{"compound": "isolated slab with 6 metal-atom layers built from bulk ferroelectric Pca21 ZrO2 in the (010) orientation", "system": "27 Å² surface cell with 1 × (3 O removed, 2 N substituted in) on each side, polar along [001]", "method": "one-shot HSE06 on r2SCAN+rVV10 orbitals and geometries", "remark": "not checked against measurements; the k-mesh can miss a band edge", "ionisation energy (mean of both faces) [eV]": 5.83, "electron affinity (mean of both faces) [eV]": 2.33, "calculated band gap (counting any surface states) [eV]": 3.5}
{"compound": "a free-standing (112) film of 6 cation layers cut from anatase (I41/amd) TiO2", "system": "with 1 × (O added as a peroxide) on each face per 29 Å² cell", "method": "r2SCAN+rVV10", "remark": "not checked against measurements; the k-mesh can miss a band edge", "ionisation energy (mean of both faces) [eV]": 8.04, "electron affinity (mean of both faces) [eV]": 5.49, "calculated band gap (counting any surface states) [eV]": 2.6}
{"compound": "T-phase (P42/nmc) Hf0.5Zr0.5O2 (110) film with 5 layers of metal ions and vacuum on both sides", "system": "Miller indices referred to a 3.6 × 3.6 × 5.2 Å cell, alternating Hf and Zr planes, clean surface", "method": "r2SCAN+rVV10", "remark": "not checked against measurements; the film left that phase as it relaxed, and what it became depends on the search; the k-mesh can miss a band edge", "ionisation energy (face with the higher vacuum level) [eV]": 7.46, "ionisation energy (face with the lower vacuum level) [eV]": 7.38, "electron affinity (face with the higher vacuum level) [eV]": 3.41, "electron affinity (face with the lower vacuum level) [eV]": 3.33, "calculated band gap (counting any surface states) [eV]": 4.0}
{"compound": "freestanding (001)-oriented film of GeO2 in the α-PbO2 structure (Pbcn, 4 cation layers thick)", "system": "indices in the a, b, c = 4.3, 5.3, 4.8 Å setting, adsorbate-free", "method": "one-shot HSE06 on r2SCAN+rVV10 orbitals and geometries", "remark": "this method missed its lab check; it may have no barrier to the lower form; only metastable; the k-mesh can miss a band edge", "ionisation energy (from the bulk band edge, mean of both faces) [eV]": 9.53}
{"compound": "free-standing wurtzite (P6_3mc) ZnO(11-20) slab with 3 cation layers", "system": "bare surfaces", "method": "one-shot HSE06 on r2SCAN+rVV10 orbitals and geometries", "remark": "this method missed its lab check; the k-mesh can miss a band edge", "ionisation energy (from the bulk band edge, mean of both faces) [eV]": 6.97}
{"compound": "free-standing wurtzite (P6_3mc) AlN(10-10) slab with 6 cation layers", "system": "2×1 slab, coverage of 4 H2O per 31 Å² on each face", "method": "r2SCAN+rVV10", "remark": "the same calculation in HSE06 missed its lab check; sensitive to the arrangement of H; the k-mesh can miss a band edge", "ionisation energy (from the bulk band edge, mean of both faces) [eV]": 7.03}
{"compound": "free-standing (001) slab of antipolar orthorhombic (Pbca) HfO2 with 6 cation layers", "system": "planes indexed in a 10.0 × 5.2 × 5.0 Å lattice, strained by +3% along both in-plane axes, bare surfaces", "method": "one-shot HSE06 on r2SCAN+rVV10 orbitals and geometries", "remark": "this method missed its lab check; the k-mesh can miss a band edge", "ionisation energy (from the bulk band edge, mean of both faces) [eV]": 9.10}
{"compound": "unsupported (100) nanosheet of 6 cation layers taken from the θ polymorph of Al2O3 (C2/m)", "system": "orientation referred to a 11.8 Å × 2.9 Å × 5.6 Å cell, 2×1 periodic cell, after adsorption of 1 NH3 per 33 Å² on each face", "method": "r2SCAN+rVV10", "remark": "not checked against measurements; sensitive to the arrangement of H; the k-mesh can miss a band edge", "ionisation energy (mean of both faces) [eV]": 4.43}
{"compound": "β-Ga2O3 film (C2/m phase, (-201) orientation, free-standing, 6 cation layers)", "system": "orientation referred to a 12.2 Å × 3.0 Å × 5.8 Å cell, 2×1 periodic cell, after adsorption of 4 HF per 45 Å² on each face", "method": "one-shot HSE06 on r2SCAN+rVV10 orbitals and geometries", "remark": "not checked against measurements; sensitive to the arrangement of H; the k-mesh can miss a band edge", "ionisation energy (mean of both faces) [eV]": 7.71, "electron affinity (mean of both faces) [eV]": 3.25, "calculated band gap (counting any surface states) [eV]": 4.5}